Simulation summary

| Formula | Case | Functional | Remark | Result |
|---|---|---|---|---|
| gas-phase reaction ZnMe(vinyl) → ZnHMe + C2H2 | - | ωB97M(2)//PBE0-D3(BJ) | not checked against measurements | reaction enthalpy at 298 K 159.0 kJ mol⁻¹ |
| gas-phase reaction SiI3CH2CHCH2 → CH2CHCH2I + SiI2 | - | r2SCAN-D4//PBE0-D3(BJ) | not checked against measurements | reaction enthalpy at 298 K 266.7 kJ mol⁻¹ |
| gas-phase reaction CH3I → CH3 + I | - | CCSD(T)//PBE0-D3(BJ) | - | reaction enthalpy at 298 K 231.2 kJ mol⁻¹ |
| the gas-phase reaction GeMe3(OMe) → GeHMe3 + HCHO | - | ωB97M-V//PBE0-D3(BJ) | not checked against measurements | reaction enthalpy at 298 K 127.8 kJ mol⁻¹; free energy change ΔG for the reaction at 298 K, 1 bar 85 kJ mol⁻¹; free energy change ΔG for the reaction at 500 K, 1 bar 54 kJ mol⁻¹; free energy change ΔG for the reaction at 700 K, 1 bar 24 kJ mol⁻¹ |
| gas-phase reaction SiCl3OCH(CH2N(CH3)2)(CH3) → CH3N(CH3)CH2CHCH2 + SiCl3OH | - | rev-vdW-DF2//PBE0-D3(BJ) | not checked against measurements | reaction enthalpy at 298 K 73.6 kJ mol⁻¹ |
| reaction of RhCl(PF3)2 with SiH4 to form Rh(SiH3)(PF3)2 and HCl in the gas phase | - | r2SCAN-D4//ωB97X-D3(BJ) | not checked against measurements | enthalpy of reaction at 298 K 47.7 kJ mol⁻¹ |
| gas-phase reaction BH2(OMe) → BH + MeOH | - | ωB97M(2)//PBE0-D3(BJ) | not checked against measurements | reaction enthalpy at 298 K 505.0 kJ mol⁻¹ |
| gas-phase reaction Al(iPr-amd)(CH3)2 → Al(CH3CH(CH3)NC(CH2)NCH(CH3)CH3)(CH3) + CH4 | iPr-amd: N,N'-diisopropylacetamidinate | optB88-vdW//PBE0-D3(BJ) | not checked against measurements | reaction enthalpy at 298 K 133.4 kJ mol⁻¹ |
| gas-phase reaction MoOF4 + Si(CH3)(OSiH3)3 → Mo(OSi(OSiH3)3)(CH3)F4 | second reactant: a molecular model of a methyl; surface modeled: a low-k organosilicate | PW6B95-D3(BJ)//ωB97X-D3(BJ) | not checked against measurements | enthalpy of reaction at 298 K 6.9 kJ mol⁻¹ |
| gas-phase protolytic ligand exchange between NbCl5 and (CH3)2NNH2 forming Nb(CH3N(CH3)NH)Cl4 and HCl | - | CCSD(T)//ωB97X-D3(BJ) | the same calculation in ωB97M-V missed its lab check on transition metals' reaction enthalpies | enthalpy of reaction at 298 K -47.7 kJ mol⁻¹ |
| the gas-phase reaction SnH3(OtBu) → SnH3(OH) + Me2C=CH2 | - | ωB97M-V//PBE0-D3(BJ) | not checked against measurements | reaction enthalpy at 298 K 59.8 kJ mol⁻¹; free energy change ΔG for the reaction at 298 K, 1 bar 7 kJ mol⁻¹; free energy change ΔG for the reaction at 500 K, 1 bar -30 kJ mol⁻¹; free energy change ΔG for the reaction at 700 K, 1 bar -66 kJ mol⁻¹ |
| gas-phase reaction MoOF4 + cyclo[NHSiH2NHSiH2] → MoO(NHSiH2NHSiH2F)F3 | second reactant: a molecular model of a silazane ring of two Si; surface modeled: silicon nitride | ωB97M-V//ωB97X-D3(BJ) | not checked against measurements; the new group bends back onto the metal, which a surface may not allow; a structure keeps a stray imaginary mode | enthalpy of reaction at 298 K -165.6 kJ mol⁻¹; molar Gibbs energy change on reaction at 100 °C and a pressure of 1 bar -105.7 kJ mol⁻¹; molar Gibbs energy change on reaction at 200 °C and a pressure of 1 bar -89.0 kJ mol⁻¹; molar Gibbs energy change on reaction at 300 °C and a pressure of 1 bar -72.4 kJ mol⁻¹; molar Gibbs energy change on reaction at 400 °C and a pressure of 1 bar -55.9 kJ mol⁻¹ |
| the gas-phase reaction WCl5 + SiH(OSiH3)3 → W(Si(OSiH3)3)Cl4 + HCl | second reactant: a molecular model of a hydride; surface modeled: silica | r2SCAN-D4//ωB97X-D3(BJ) | not checked against measurements; the new group bends back onto the metal, which a surface may not allow; strong spin-orbit coupling is left out | enthalpy of reaction at 298 K 76.4 kJ mol⁻¹ |
| gas-phase reaction SiI3OCH3 → SiIOCH3 + I2 | - | r2SCAN-D4//PBE0-D3(BJ) | not checked against measurements | reaction enthalpy at 298 K 286.7 kJ mol⁻¹ |
| gas-phase reaction Zr(N(CH3)2)3Cp → Zr(N(CH3)2)3 + Cp | - | rev-vdW-DF2//PBE0-D3(BJ) | not checked against measurements | reaction enthalpy at 298 K 382.6 kJ mol⁻¹ |
| gas-phase reaction of Pt(CH$_3$)$_2$(CO) with SiH$_4$ giving the oxidative-addition product PtH(SiH$_3$)(CH$_3$)$_2$(CO) | - | ωB97M-V//ωB97X-D3(BJ) | this method missed its lab check on transition metals' reaction enthalpies; the bond is only partly broken in the product | enthalpy of reaction at 298 K -80.4 kJ mol⁻¹; molar Gibbs energy change on reaction at 100 °C and a pressure of 1 bar -27.0 kJ mol⁻¹; molar Gibbs energy change on reaction at 200 °C and a pressure of 1 bar -12.6 kJ mol⁻¹; molar Gibbs energy change on reaction at 300 °C and a pressure of 1 bar 1.7 kJ mol⁻¹; molar Gibbs energy change on reaction at 400 °C and a pressure of 1 bar 15.9 kJ mol⁻¹ |